tetragonal Ir₃PdAl₄ (#123) | DFT (r2SCAN) | mean atomic volume 14 Å^3/atom
Tl4CeTe4 (C2/m) | r2SCAN+rVV10 | Tl 6s PDOS per atom integrated over occupied states 1.8 | mean energy of the filled thallium 6s states measured from the valence band edge -4.85 eV | Tl 6p PDOS per atom integrated over occupied states 1.2 | Ce 5d PDOS per atom integrated over occupied states 2.1 | Ce 4f PDOS per atom integrated over occupied states 1.1 | mean energy of the filled cerium 4f states measured from the valence band edge -0.76 eV
orthorhombic BaSrPdSi₃ (#69) | DFT (r2SCAN) | reflectance trough wavelength 500 nm | reflectivity at the dip wavelength 32 %
orthorhombic Gd₅Lu₃O₁₂ (#24) | DFT (r2SCAN) | net magnetization 0.3 μB/atom
rhombohedral Pd (#166) | DFT (r2SCAN) | mean atoms-in-molecules (AIM) basin volume for Pd 15.0 Å^3
Pd5Pt2Cu (Immm) | DFT (r2SCAN) | mean atoms-in-molecules (AIM) basin volume for Pd 14.6 Å^3 | mean atoms-in-molecules (AIM) basin volume for Pt 16.5 Å^3 | mean atoms-in-molecules (AIM) basin volume for Cu 11.1 Å^3
Sn4SeS3 (Pm), 119Sn Mössbauer spectrum | r2SCAN+rVV10 | mean isomer shift δ with respect to CaSnO₃ or SnO₂ 3.28 mm/s
triclinic LaAl₂B₂₈ (#1) | DFT (r2SCAN) | me* at 20° from the (010) plane normal 0.40 m₀ | me* (11° from [100]) 0.73 m₀ | electron effective mass at 3° from the normal to the ab plane 3.8 m₀
tetragonal LaZrCu₂ (#123) | DFT (r2SCAN) | imaginary part of the interband dielectric function at 3 eV 13 | imaginary part of the interband dielectric function at 5 eV 7.6
monoclinic C₈H₄BrN₂OTl (#14) | r2SCAN+rVV10 | E_hull 451 meV per atom | cohesive energy of the solid 5.07 eV/atom | ρ 3.26 g/cm^3 | formation energy E_f calculated with spin–orbit coupling (SOC) 0.079 eV/atom
spinel MgAl₂S₄ | r2SCAN with spin–orbit coupling | magnitude of the valence-band spin splitting 0.00 meV | α (VB spin splitting) 0.00 eV Å | spin-orbit split-off energy of the conduction band 0.007 eV | conduction-band spin splitting 0.00 meV | SOC-induced spin-splitting parameter α (conduction band) 0.00 eV Å
orthorhombic FrLiAmO₃ (#63) | DFT (r2SCAN) | electric field gradient Vzz at Fr 22.2 ×10²¹ V/m² | electric field gradient asymmetry η at the francium nucleus 0.62 | electric field gradient Vzz at Li 0.15 ×10²¹ V/m² | electric field gradient asymmetry η at the lithium nucleus 0.67 | magnitude of CQ(Li) 0.150 MHz | highest ν_NQR(Li) 0.080 MHz
monoclinic PdRh₂Te₆ (#12) | r2SCAN+rVV10 | Fermi-level DOS including spin-orbit effects 0.37 per eV per atom
monoclinic GeO₂ (#15) | DFT (r2SCAN) | hole effective mass at 12° from the normal to the bc plane 4.0 m₀ | hole effective mass along the b axis 9.5 m₀ | m* of holes at 12° from the c-axis 18 m₀
tetragonal SrNbO₂N (#140) | DFT (r2SCAN) | effective mass of electrons in the (001) plane 0.40 m₀ | electron m* (∥ c) 0.90 m₀
trigonal Y₂ScZn₃ (#164) | DFT (r2SCAN) | average net Bader charge per Y atom 1.49 e | average net Bader charge per Sc atom 1.43 e | average net Bader charge per Zn atom -1.47 e
triclinic CuSeO₄ (#2) | r2SCAN+U | net magnetization 0.0 μB/atom
rhombohedral RbCeS₂ (#166) | r2SCAN+rVV10 | magnitude of CQ(S) 0.495 MHz | highest ν_NQR(S) 0.247 MHz
trigonal NaZnVF₆ (#163) | r2SCAN+U | E_hull 20 meV per atom | ρ 3.67 g/cm^3
La2PdPt (R-3m) | DFT (r2SCAN) | ωp 4.61 eV | root-mean-square Fermi velocity 6.32 ×10⁵ m/s | product of resistivity and mean free path 15.5 ×10⁻¹⁶ Ω m² | minimum plasma frequency 4.59 eV | max. plasma freq. 4.62 eV | resistivity–mean free path product along the best axis 15.3 ×10⁻¹⁶ Ω m²
monoclinic C₂₄H₁₆O₄ (#5) | r2SCAN+rVV10 | C 2p PDOS per atom integrated over occupied states 2.7 | mean energy of the filled carbon 2p states measured from the valence band edge -4.89 eV | H 1s PDOS per atom integrated over occupied states 0.7 | mean energy of the filled hydrogen 1s states measured from the valence band edge -5.48 eV | O 2p PDOS per atom integrated over occupied states 4.6 | mean energy of the filled oxygen 2p states measured from the valence band edge -3.31 eV
ScNi4As2 (P42/mnm) | DFT (r2SCAN) | ωp 2.96 eV | root-mean-square Fermi velocity 2.79 ×10⁵ m/s | product of resistivity and mean free path 17.0 ×10⁻¹⁶ Ω m² | minimum plasma frequency 2.45 eV | max. plasma freq. 3.78 eV | resistivity–mean free path product along the best axis 10.7 ×10⁻¹⁶ Ω m²
rhombohedral Y₃Ir₂ (#148) | DFT (r2SCAN) | optical reflectivity R at 450 nm 52 % | optical reflectivity R at 550 nm 55 % | optical reflectivity R at 633 nm 54 % | optical reflectivity R at 650 nm 53 %
Na3LiU2S6 (C2/m) | DFT (r2SCAN) | magnetic moment on the uranium atom 1.93 μ_B